Task: estimate the r²SCAN result for Co3S4 (Fd-3m).
Answer: compression modulus 107 GPa

Q: What does HSE06 give for rhombohedral Ga2V2S5 (No. 166)?
A: The calculated smallest direct gap is 1.56 eV.